Computed values

isolated Bi atom adsorbed at the B-type ledge of Rh(111) (triangular microfacet geometry)
functional: transition-state theory on PBEsol
remark: the same calculation in r2SCAN+rVV10 missed its lab check on barriers
rate per path of hopping along the step's foot (25 °C): 170 s⁻¹
rate per path of hopping along the step's foot (100 °C): 17000 s⁻¹
rate per path of hopping along the step's foot (250 °C): 3e+06 s⁻¹
rate per path of hopping along the step's foot (400 °C): 5.3e+07 s⁻¹

a single Cr adatom at a close-packed step of Al(100)
functional: transition-state theory on RPBE with r2SCAN+rVV10's prefactor
remark: the same calculation in r2SCAN+rVV10 missed its lab check on barriers
rate per path of hopping along the step's foot (25 °C): 1e+07 s⁻¹
rate per path of hopping along the step's foot (100 °C): 1.3e+08 s⁻¹
rate per path of hopping along the step's foot (250 °C): 2.5e+09 s⁻¹
rate per path of hopping along the step's foot (400 °C): 1.3e+10 s⁻¹